Calculated properties

Within r2SCAN meta-GGA, Y2Cu2Ag [Cmmm] is found to have a worst-axis resistivity scaling figure of merit ρ_0 × λ of 15.3 ×10⁻¹⁶ Ω m².